Relaxed structures from a DFT study of these cases:
- N on Si's site with added H near the interface of SiO2 on Si(001) (model 2)
- N on Si's site near the interface of SiO2 on Si(001) (model 2)

They can include metastable forms and reference structures, such as a clean host or a free molecule. Learned potentials proposed many of the starting structures, and made any amorphous part.

A periodic cell (H7NO84Si166, charge -2), relaxed in HSE06:
258
Lattice="12.1738 0 0 0 12.1738 0 0.0833 -0.0539 29.9199" pbc="T T T"
H 12.066 8.153 0.07
Si 9.034 6.926 0.231
Si 7.034 10.731 0.569
Si 4.096 5.225 0.673
O 7.817 7.904 0.685
Si 0.924 0.396 0.847
O 8.584 5.547 0.94
H 3.529 1.205 1.123
Si 10.053 2.989 1.116
O 3.856 6.771 1.072
Si 11.126 7.729 1.118
Si 4.913 1.736 1.231
Si 0.009 4.079 1.249
O 2.034 11.409 1.159
Si 10.905 11.621 1.283
O 2.97 9.074 1.888
Si 7.299 8.819 1.965
Si 6.143 0.031 2.232
Si 8.722 4.565 2.246
Si 1.12 2.316 2.321
Si 4.731 3.733 2.374
Si 3.525 7.628 2.423
Si 9.91 1.125 2.499
Si 12.032 6.048 2.487
Si 10.974 9.63 2.486
Si 2.502 10.537 2.462
Si 6.727 4.24 3.545
Si 5.57 7.976 3.515
Si 9.014 9.159 3.638
Si 4.344 11.465 3.621
Si 7.921 0.634 3.655
Si 2.952 2.976 3.686
Si 1.783 6.65 3.711
Si 10.254 5.427 3.834
Si 0.626 10.192 3.835
Si 11.633 1.784 3.891
Si 6.112 6.094 4.898
Si 3.667 1.13 4.98
Si 7.291 2.446 5.004
Si 4.927 9.684 5.024
Si 8.476 10.962 5.032
Si 2.376 4.806 5.051
Si 9.615 7.314 5.052
Si 0.036 12.072 5.135
Si 10.95 3.623 5.169
Si 1.208 8.398 5.173
Si 4.276 5.438 6.308
Si 1.883 0.524 6.42
Si 5.472 1.788 6.359
Si 9.092 3 6.437
Si 7.833 6.664 6.408
Si 11.485 7.841 6.426
Si 3.093 9.055 6.403
Si 6.691 10.32 6.416
Si 10.326 11.498 6.408
Si 0.603 4.231 6.484
Si 4.865 3.618 7.719
Si 3.664 7.228 7.741
Si 6.076 12.14 7.746
Si 9.723 1.153 7.758
Si 1.24 2.361 7.768
Si 8.47 4.837 7.773
Si 12.123 6.045 7.811
Si 7.261 8.485 7.774
Si 10.92 9.673 7.772
Si 2.471 10.875 7.771
Si 7.909 0.534 9.104
Si 11.571 1.74 9.105
Si 3.055 2.991 9.117
Si 6.661 4.204 9.139
Si 10.295 5.427 9.145
Si 1.817 6.66 9.109
Si 5.446 7.864 9.13
Si 9.098 9.062 9.122
Si 0.608 10.258 9.094
Si 4.273 11.518 9.128
Si 10.921 3.568 10.443
Si 3.651 1.152 10.492
Si 7.271 2.329 10.46
Si 2.44 4.832 10.452
Si 6.071 6.056 10.49
Si 9.715 7.27 10.505
Si 1.209 8.465 10.501
Si 4.838 9.69 10.491
Si 8.502 10.886 10.473
Si 12.17 12.065 10.457
Si 1.817 0.474 11.823
Si 9.1 2.924 11.794
Si 0.58 4.228 11.75
Si 4.253 5.439 11.844
Si 6.676 10.29 11.821
Si 10.348 11.451 11.824
Si 5.473 1.729 11.869
Si 7.894 6.677 11.854
Si 11.54 7.886 11.873
Si 3.024 9.076 11.872
Si 1.184 2.367 13.022
Si 8.47 4.766 13.09
Si 9.694 1.077 13.157
Si 4.923 3.607 13.167
Si 12.157 6.026 13.156
Si 3.682 7.269 13.225
Si 7.304 8.533 13.219
Si 5.993 12.025 13.243
Si 10.969 9.709 13.307
Si 2.385 10.846 13.299
Si 3.021 2.915 14.32
Si 11.565 1.761 14.397
Si 10.276 5.362 14.424
Si 7.857 0.445 14.525
Si 1.792 6.682 14.498
Si 6.737 4.243 14.571
Si 5.554 7.814 14.588
Si 9.115 9.131 14.646
Si 4.219 11.304 14.698
Si 0.576 10.337 14.773
Si 2.47 4.749 15.609
Si 3.6 1.138 15.732
Si 7.329 2.329 15.778
Si 10.858 3.504 15.764
Si 9.449 7.094 15.785
Si 12.213 0.197 15.999
Si 6.432 6.138 16.031
Si 1.069 8.374 16.055
Si 4.794 9.4 16.149
Si 8.479 10.952 16.091
O 7.995 6.632 16.418
Si 0.53 4.354 16.849
Si 5.332 2.094 16.942
Si 10.109 0.259 17.128
Si 9.228 2.489 17.131
Si 11.407 7.215 17.127
O 4.88 3.58 17.201
Si 1.888 1.075 17.317
N 5.39 6.04 17.271
Si 3.985 5.091 17.381
O 12.073 5.769 17.361
Si 3.034 8.164 17.433
Si 6.64 10.175 17.48
O 2.985 6.586 17.674
H 2.25 12.113 18.208
O 5.577 1.216 18.309
Si 1.784 3.33 18.471
O 8.922 3.118 18.645
O 3.088 4.277 18.634
O 11.038 7.548 18.68
O 10.87 10.09 18.704
O 3.037 8.83 18.946
Si 5.944 11.931 18.882
Si 10.787 11.635 19.184
Si 7.239 8.867 19.449
Si 10.433 8.766 19.504
O 8.843 8.661 19.639
O 6.527 7.433 19.665
O 4.654 11.419 19.725
H 5.14 5.254 19.789
O 0.08 12.042 19.775
O 7.187 12.136 19.902
O 1.189 3.167 19.989
Si 9.177 3.147 20.239
O 10.775 3.154 20.445
O 9.743 11.723 20.433
Si 5.539 6.46 20.492
Si 3.055 8.406 20.506
H 6.8 9.694 20.599
O 2.474 0.103 20.924
Si 8.374 0.255 20.931
O 4.197 7.318 20.901
O 11.173 8.841 20.933
O 8.605 1.846 20.996
O 8.444 4.392 20.992
O 1.578 7.928 20.985
Si 0.061 2.971 21.1
Si 3.77 11.303 21.05
Si 0.875 0.125 21.161
O 3.337 9.778 21.323
Si 0.147 8.027 21.713
O 0.324 1.517 21.762
O 6.4 5.906 21.801
O 11.739 6.531 21.864
Si 7.427 4.733 22.219
O 0.144 3.999 22.331
O 0.596 11.158 22.25
O 4.685 11.719 22.317
H 8.046 11.934 22.27
O 6.63 3.378 22.666
Si 12.019 5.423 22.98
O 0.244 8.768 23.163
Si 0.085 10.336 23.515
O 8.26 5.165 23.56
Si 4.675 0.044 23.834
O 5.02 1.611 23.805
O 1.147 5.895 23.795
O 10.725 10.783 23.79
Si 6.184 2.68 24.049
O 10.809 5.4 24.038
O 3.217 11.97 24.482
Si 9.44 4.82 24.61
O 5.765 11.46 24.744
O 7.41 1.918 24.798
O 9.643 3.217 24.785
O 0.983 10.649 24.837
O 8.246 10.655 24.832
O 5.58 6.416 24.938
O 5.572 3.813 25.017
O 3.251 5.191 25.006
O 6.342 8.918 24.993
Si 9.768 11.122 25.037
O 9.707 0.563 25.24
Si 1.677 5.423 25.221
Si 8.895 1.951 25.444
Si 6.771 10.415 25.412
Si 4.77 5.12 25.46
Si 2.4 11.046 25.507
O 0.986 4 25.625
Si 6.027 7.632 25.895
O 3.262 9.737 25.915
O 9.166 5.494 26.065
O 10.366 10.207 26.227
O 1.35 6.612 26.276
O 2.895 2.473 26.615
Si 1.361 2.937 26.793
O 7.333 7.241 26.761
O 0.442 1.579 26.856
O 4.824 7.935 26.927
O 2.158 11.802 26.913
O 8.794 2.225 27.033
O 6.722 10.52 27.045
O 4.762 5.155 27.079
H 3.609 2.684 27.221
Si 8.255 6.027 27.285
Si 3.715 9.03 27.305
O 12.04 8.513 27.52
Si 1.114 7.444 27.641
Si 11.152 9.887 27.586
Si 0.906 0.255 27.703
O 7.306 4.8 27.776
O 12.029 11.217 27.886
O 2.432 8.327 27.987
O 5.416 2.911 28.087
Si 5.766 4.501 28.142
O 1.098 3.732 28.157
O 5.526 0.288 28.281
O 4.431 10.07 28.329
Si 5.853 10.864 28.394
O 9.273 0.153 28.527
Si 8.879 1.722 28.547
O 9.124 6.585 28.538
O 0.926 6.303 28.792
O 10.012 9.796 28.757
Si 5.863 1.673 29.051
O 1.261 0.755 29.203
O 7.454 1.84 29.292
Si 1.291 4.795 29.334
O 9.877 2.637 29.423
O 5.461 5.117 29.594
Si 9.396 11.086 29.6
O 2.861 4.701 29.774

A periodic cell (H6O84Si167), relaxed in r2SCAN:
257
Lattice="12.1738 0 0 0 12.1738 0 0.0833 -0.0539 29.9199" pbc="T T T"
H 12.105 8.201 0.047
Si 9.034 6.928 0.164
Si 7.012 10.736 0.548
Si 4.098 5.262 0.646
O 7.832 7.916 0.655
Si 0.921 0.404 0.815
O 8.593 5.557 0.906
H 3.514 1.23 1.144
Si 10.035 2.998 1.08
O 3.92 6.818 1.053
Si 11.138 7.746 1.061
O 2.038 11.423 1.136
Si 4.903 1.755 1.215
Si 12.17 4.079 1.209
Si 10.896 11.635 1.254
Si 7.314 8.829 1.939
O 2.994 9.104 1.878
Si 6.14 0.05 2.214
Si 8.726 4.59 2.224
Si 1.126 2.333 2.29
Si 4.739 3.766 2.348
Si 12.045 6.065 2.439
Si 3.552 7.655 2.407
Si 2.51 10.564 2.448
Si 9.915 1.143 2.479
Si 10.984 9.642 2.453
Si 6.735 4.275 3.529
Si 5.587 8.006 3.518
Si 7.926 0.655 3.635
Si 9.031 9.18 3.62
Si 4.348 11.498 3.617
Si 2.958 3.011 3.664
Si 1.795 6.674 3.682
Si 10.273 5.458 3.81
Si 0.631 10.215 3.817
Si 11.644 1.809 3.869
Si 6.134 6.127 4.897
Si 3.68 1.172 4.971
Si 7.311 2.477 4.985
Si 2.394 4.841 5.039
Si 9.648 7.346 5.047
Si 4.94 9.722 5.027
Si 8.497 10.99 5.018
Si 0.055 12.104 5.123
Si 10.974 3.654 5.151
Si 1.229 8.427 5.16
Si 5.493 1.831 6.349
Si 4.296 5.478 6.303
Si 1.902 0.565 6.418
Si 9.116 3.031 6.422
Si 7.864 6.702 6.406
Si 11.515 7.882 6.436
Si 3.101 9.1 6.413
Si 6.715 10.361 6.412
Si 10.345 11.541 6.402
Si 0.622 4.268 6.478
Si 6.107 0.016 7.743
Si 4.897 3.661 7.717
Si 3.693 7.27 7.74
Si 9.75 1.194 7.766
Si 1.264 2.402 7.773
Si 8.507 4.869 7.763
Si 12.153 6.078 7.822
Si 7.3 8.532 7.776
Si 10.959 9.733 7.78
Si 2.488 10.932 7.796
Si 7.93 0.589 9.119
Si 11.598 1.789 9.122
Si 3.09 3.035 9.117
Si 6.703 4.249 9.135
Si 1.855 6.699 9.117
Si 5.482 7.907 9.13
Si 9.139 9.129 9.129
Si 0.62 10.348 9.144
Si 4.315 11.569 9.139
Si 10.319 5.456 9.156
Si 12.172 -0.014 10.548
Si 3.694 1.208 10.506
Si 7.314 2.394 10.482
Si 10.958 3.605 10.474
Si 2.49 4.872 10.467
Si 6.133 6.106 10.488
Si 9.755 7.323 10.488
Si 1.251 8.521 10.493
Si 4.889 9.735 10.499
Si 8.535 10.95 10.499
Si 9.136 2.973 11.843
Si 0.634 4.263 11.772
Si 4.332 5.466 11.845
Si 11.584 7.929 11.842
Si 1.877 0.564 11.873
Si 5.517 1.797 11.892
Si 7.947 6.756 11.859
Si 3.068 9.135 11.867
Si 6.725 10.318 11.854
Si 10.308 11.569 11.929
Si 1.255 2.45 13.113
Si 8.606 4.88 13.078
Si 0.058 6.09 13.144
Si 4.999 3.666 13.23
Si 3.766 7.319 13.185
Si 5.994 12.068 13.232
Si 7.385 8.588 13.293
Si 10.981 9.732 13.261
Si 2.41 10.886 13.313
Si 9.616 1.194 13.35
Si 11.628 1.77 14.459
Si 3.095 3.075 14.452
Si 6.863 4.418 14.527
Si 10.407 5.423 14.454
Si 1.92 6.699 14.455
Si 5.554 7.929 14.612
Si 7.699 0.395 14.727
Si 9.229 9.164 14.717
Si 0.558 10.347 14.71
Si 4.216 11.455 14.702
Si 3.493 1.23 15.801
O 6.88 1.485 15.831
Si 11.16 3.616 15.762
Si 2.572 4.916 15.802
Si 6.612 6.295 15.928
Si 9.649 7.131 15.874
Si 1.12 8.367 15.943
Si 12.166 0.101 16.019
Si 4.931 9.598 16.168
Si 8.535 10.939 16.207
Si 7.479 3.083 16.343
O 8.15 6.693 16.459
O 3.772 5.519 16.776
Si 5.4 1.698 16.988
Si 0.76 4.301 17.07
Si 10.123 0.318 17.228
Si 9.608 2.692 17.216
Si 11.653 7.159 17.211
Si 2.991 8.79 17.31
Si 1.771 0.897 17.363
Si 5.219 5.33 17.548
O 0.101 5.726 17.643
Si 6.856 9.856 17.594
O 5.571 0.375 17.886
H 2.237 11.87 18.124
Si 6.18 3.392 18.254
O 11.591 7.901 18.648
Si 1.747 2.921 18.707
O 9.596 3.417 18.715
O 2.952 8.429 18.883
O 10.251 10.095 18.906
O 5.072 6.105 18.986
Si 5.907 11.438 18.983
Si 10.541 11.631 19.35
O 9.044 7.827 19.38
Si 10.458 8.62 19.508
Si 7.63 8.656 19.512
O 4.482 11.047 19.65
O 0.515 2.889 19.844
O 12.064 11.814 19.907
Si 9.12 3.175 20.244
O 6.847 11.914 20.2
O 8.098 1.937 20.312
O 6.489 7.817 20.28
H 7.944 9.764 20.427
Si 5.429 6.611 20.469
Si 2.866 8.22 20.531
O 9.525 11.948 20.576
O 2.365 12.132 20.828
Si 8.093 0.452 20.925
O 8.374 4.428 20.956
O 4.007 7.184 21.018
O 1.391 7.761 20.957
O 11.045 8.774 20.993
Si 3.623 11.123 21.011
O 10.402 2.758 21.129
Si 0.792 12.118 21.23
Si 12.008 2.735 21.277
O 3.091 9.627 21.263
O 6.087 5.574 21.539
O 11.57 6.398 21.818
Si 12.166 7.894 21.764
O 0.328 1.329 21.912
Si 7.273 4.626 22.138
O 0.199 3.905 22.317
O 0.628 10.952 22.309
O 4.557 11.534 22.253
H 7.907 0.399 22.377
O 6.638 3.205 22.626
Si 11.904 5.3 22.948
O 0.112 8.614 23.218
O 8.038 5.205 23.47
Si 12.182 10.195 23.576
O 4.898 1.5 23.661
O 0.974 5.887 23.777
O 10.661 10.723 23.78
Si 4.556 12.106 23.76
O 10.638 5.233 23.923
Si 6.054 2.561 23.999
O 3.089 11.865 24.398
Si 9.229 4.776 24.508
O 9.349 3.163 24.652
O 5.657 11.389 24.686
O 8.153 10.591 24.76
O 7.196 1.784 24.866
O 5.406 3.748 24.871
O 3.147 5.218 24.921
O 5.523 6.353 24.905
O 0.892 10.503 24.906
O 6.232 8.865 24.967
Si 9.666 11.081 25.005
O 9.575 0.525 25.187
Si 1.577 5.435 25.185
Si 8.723 1.889 25.414
Si 4.662 5.067 25.387
Si 6.681 10.362 25.368
Si 2.328 10.973 25.502
O 0.889 4.014 25.612
Si 5.939 7.575 25.875
O 3.231 9.697 25.916
O 9.044 5.474 25.965
O 1.291 6.64 26.23
O 10.255 10.194 26.222
O 2.868 2.493 26.424
Si 1.341 2.926 26.733
O 7.253 7.224 26.747
O 0.405 1.578 26.826
O 4.735 7.852 26.917
O 2.118 11.791 26.879
O 8.738 2.217 26.997
O 4.669 5.07 27.008
O 6.661 10.499 27.002
H 3.569 2.542 27.083
Si 8.181 5.997 27.231
Si 3.662 8.98 27.311
O 11.967 8.505 27.486
Si 1.043 7.439 27.614
Si 11.087 9.883 27.56
Si 0.86 0.247 27.668
O 7.238 4.757 27.703
O 11.972 11.216 27.84
O 5.364 2.863 28.041
O 2.359 8.315 27.999
O 1.195 3.686 28.136
Si 5.697 4.458 28.077
O 5.471 0.254 28.271
O 4.399 10.016 28.329
Si 5.812 10.831 28.37
O 9.254 0.152 28.494
Si 8.841 1.719 28.515
O 9.078 6.548 28.476
O 0.842 6.267 28.735
O 9.972 9.787 28.758
Si 5.824 1.648 29.025
O 1.243 0.746 29.165
O 7.416 1.819 29.268
Si 1.274 4.785 29.295
O 9.837 2.647 29.388
O 5.423 5.11 29.522
Si 9.367 11.095 29.583
O 2.828 4.771 29.796
